{"formula": "the gas-phase reaction SiH3(NMe2) + HF → SiH2F(NMe2) + H2", "xc": "transition-state theory on ωB97M(2)//PBE0-D3(BJ)", "remark": "not checked against measurements; the barrier from the reactants' complex may be much higher", "log10 of the rate per molecule in s⁻¹ under 100 Pa of the co-reactant (200 °C)": -9.3, "log10 of the rate per molecule in s⁻¹ under 100 Pa of the co-reactant (300 °C)": -7.3, "log10 of the rate per molecule in s⁻¹ under 100 Pa of the co-reactant (400 °C)": -5.8}
{"formula": "the gas-phase reaction TiCp(OMe)3 + NH3 → TiCp(NH2)(OMe)2 + MeOH", "xc": "transition-state theory on PBE0-D3(BJ)", "remark": "not checked against measurements; the barrier from the reactants' complex may be much higher", "log10 of the rate per molecule in s⁻¹ under 100 Pa of the co-reactant (200 °C)": -5.9, "log10 of the rate per molecule in s⁻¹ under 100 Pa of the co-reactant (300 °C)": -4.5, "log10 of the rate per molecule in s⁻¹ under 100 Pa of the co-reactant (400 °C)": -3.5}
{"formula": "the gas-phase reaction TeCl2 + NH3 → TeCl(NH2) + HCl", "xc": "transition-state theory on ωB97M(2)//PBE0-D3(BJ)", "remark": "not checked against measurements; the saddle lies below the separated products; the barrier from the reactants' complex may be much higher", "log10 of the rate per molecule in s⁻¹ under 100 Pa of the co-reactant (200 °C)": 0.1, "log10 of the rate per molecule in s⁻¹ under 100 Pa of the co-reactant (300 °C)": 0.4, "log10 of the rate per molecule in s⁻¹ under 100 Pa of the co-reactant (400 °C)": 0.7}
{"formula": "gas-phase reaction Ta(NtBu)(NEt2)3 + NH3 → Ta(NtBu)(NH2)(NEt2)2 + HNEt2", "xc": "transition-state theory on r2SCAN-D4//PBE0-D3(BJ)", "remark": "not checked against measurements; the barrier from the reactants' complex may be much higher", "log10 of the rate per molecule in s⁻¹ under 100 Pa of the co-reactant (200 °C)": -2.0, "log10 of the rate per molecule in s⁻¹ under 100 Pa of the co-reactant (300 °C)": -1.4, "log10 of the rate per molecule in s⁻¹ under 100 Pa of the co-reactant (400 °C)": -0.9}
{"formula": "gas-phase reaction Sn(NEtMe)4 + H2S → Sn(NEtMe)3(SH) + HNEtMe", "xc": "transition-state theory on r2SCAN-D4//PBE0-D3(BJ)", "remark": "not checked against measurements; the reactants first form a complex; the barrier from the reactants' complex may be much higher", "log10 of the rate per molecule in s⁻¹ under 100 Pa of the co-reactant (200 °C)": 3.9, "log10 of the rate per molecule in s⁻¹ under 100 Pa of the co-reactant (300 °C)": 3.5, "log10 of the rate per molecule in s⁻¹ under 100 Pa of the co-reactant (400 °C)": 3.3}
{"formula": "gas-phase reaction SiEt4 + H2S → SiEt3(SH) + C2H6", "xc": "transition-state theory on CCSD(T)//PBE0-D3(BJ)", "remark": "not checked against measurements; the barrier from the reactants' complex may be much higher", "log10 of the rate per molecule in s⁻¹ under 100 Pa of the co-reactant (200 °C)": -21.2, "log10 of the rate per molecule in s⁻¹ under 100 Pa of the co-reactant (300 °C)": -17.0, "log10 of the rate per molecule in s⁻¹ under 100 Pa of the co-reactant (400 °C)": -14.0}
{"formula": "gas-phase reaction Ir(C5Me5)(cod) + NH3 → Ir(NH2)(cod) + C5Me5H", "case": "cod: 1,5-cyclooctadiene", "xc": "transition-state theory on ωB97M(2)//PBE0-D3(BJ)", "remark": "not checked against measurements; the saddle lies below the separated products; the functionals disagree widely; a species has a lower, rearranged form; the barrier from the reactants' complex may be much higher", "log10 of the rate per molecule in s⁻¹ under 100 Pa of the co-reactant (200 °C)": -20.5, "log10 of the rate per molecule in s⁻¹ under 100 Pa of the co-reactant (300 °C)": -16.4, "log10 of the rate per molecule in s⁻¹ under 100 Pa of the co-reactant (400 °C)": -13.8}
{"formula": "the gas-phase reaction SiH4 + H2S → SiH3(SH) + H2", "xc": "transition-state theory on ωB97M(2)//PBE0-D3(BJ)", "remark": "not checked against measurements; the barrier from the reactants' complex may be much higher", "log10 of the rate per molecule in s⁻¹ under 100 Pa of the co-reactant (200 °C)": -19.8, "log10 of the rate per molecule in s⁻¹ under 100 Pa of the co-reactant (300 °C)": -15.6, "log10 of the rate per molecule in s⁻¹ under 100 Pa of the co-reactant (400 °C)": -12.6}
{"formula": "gas-phase reaction Si2Cl6 + HF → Si(SiCl3)FCl2 + HCl", "xc": "transition-state theory on ωB97M-V//PBE0-D3(BJ)", "remark": "not checked against measurements; the barrier from the reactants' complex may be much higher", "log10 of the rate per molecule in s⁻¹ under 100 Pa of the co-reactant (200 °C)": -7.7, "log10 of the rate per molecule in s⁻¹ under 100 Pa of the co-reactant (300 °C)": -5.8, "log10 of the rate per molecule in s⁻¹ under 100 Pa of the co-reactant (400 °C)": -4.4}
{"formula": "the gas-phase reaction Pd(hfac)2 + H2 → PdH(hfac) + Hhfac", "case": "hfac: hexafluoroacetylacetonato", "xc": "transition-state theory on ωB97M-V", "remark": "not checked against measurements; the saddle lies below the separated products; oxidative addition wasn't searched", "log10 of the rate per molecule in s⁻¹ under 100 Pa of the co-reactant (200 °C)": -5.6, "log10 of the rate per molecule in s⁻¹ under 100 Pa of the co-reactant (300 °C)": -3.7, "log10 of the rate per molecule in s⁻¹ under 100 Pa of the co-reactant (400 °C)": -2.4}
{"formula": "gas-phase reaction Y(iPr-fmd)3 + NH3 → Y(NH2)(iPr-fmd)2 + HiPr-fmd", "case": "iPr-fmd: N,N'-diisopropylformamidinato", "xc": "transition-state theory on ωB97M-V//PBE0-D3(BJ)", "remark": "not checked against measurements; the saddle lies below the separated products; the barrier from the reactants' complex may be much higher", "log10 of the rate per molecule in s⁻¹ under 100 Pa of the co-reactant (200 °C)": -2.4, "log10 of the rate per molecule in s⁻¹ under 100 Pa of the co-reactant (300 °C)": 0.1, "log10 of the rate per molecule in s⁻¹ under 100 Pa of the co-reactant (400 °C)": 1.9}
{"formula": "the gas-phase reaction Co(MeCp)2 + H2 → Co(MeCp)H + MeCpH", "xc": "transition-state theory on PBE0-D3(BJ)", "remark": "not checked against measurements; the saddle lies below the separated products; a ground state's spin is unsure; the products need a change of spin; oxidative addition wasn't searched", "log10 of the rate per molecule in s⁻¹ under 100 Pa of the co-reactant (200 °C)": -10.3, "log10 of the rate per molecule in s⁻¹ under 100 Pa of the co-reactant (300 °C)": -7.8, "log10 of the rate per molecule in s⁻¹ under 100 Pa of the co-reactant (400 °C)": -6.1}
{"formula": "gas-phase reaction Mn(MeCp)(CO)3 + NH3 → Mn(NH2)(CO)3 + MeCpH", "xc": "transition-state theory on ωB97M-V//PBE0-D3(BJ)", "remark": "not checked against measurements; the saddle lies below the separated products; the barrier from the reactants' complex may be much higher", "log10 of the rate per molecule in s⁻¹ under 100 Pa of the co-reactant (200 °C)": -23.6, "log10 of the rate per molecule in s⁻¹ under 100 Pa of the co-reactant (300 °C)": -19.0, "log10 of the rate per molecule in s⁻¹ under 100 Pa of the co-reactant (400 °C)": -15.8}
{"formula": "gas-phase reaction Rh(iPr-amd)(C2H4)2 + H2 → RhH(C2H4)2 + HiPr-amd", "case": "iPr-amd: N,N'-diisopropylacetamidinato", "xc": "transition-state theory on ωB97M(2)//PBE0-D3(BJ)", "remark": "not checked against measurements; the saddle lies below the separated products; oxidative addition wasn't searched", "log10 of the rate per molecule in s⁻¹ under 100 Pa of the co-reactant (200 °C)": -4.8, "log10 of the rate per molecule in s⁻¹ under 100 Pa of the co-reactant (300 °C)": -3.3, "log10 of the rate per molecule in s⁻¹ under 100 Pa of the co-reactant (400 °C)": -2.3}
{"formula": "gas-phase reaction Al(acac)3 + HF → AlF(acac)2 + Hacac", "case": "acac: acetylacetonato", "xc": "transition-state theory on PBE0-D3(BJ)", "remark": "not checked against measurements; the barrier from the reactants' complex may be much higher", "log10 of the rate per molecule in s⁻¹ under 100 Pa of the co-reactant (200 °C)": -8.6, "log10 of the rate per molecule in s⁻¹ under 100 Pa of the co-reactant (300 °C)": -6.6, "log10 of the rate per molecule in s⁻¹ under 100 Pa of the co-reactant (400 °C)": -5.1}
{"formula": "gas-phase reaction TiCp(OMe)3 + H2 → TiH(OMe)3 + CpH", "xc": "transition-state theory on r2SCAN-D4//PBE0-D3(BJ)", "remark": "not checked against measurements", "log10 of the rate per molecule in s⁻¹ under 100 Pa of the co-reactant (200 °C)": -16.0, "log10 of the rate per molecule in s⁻¹ under 100 Pa of the co-reactant (300 °C)": -12.5, "log10 of the rate per molecule in s⁻¹ under 100 Pa of the co-reactant (400 °C)": -10.1}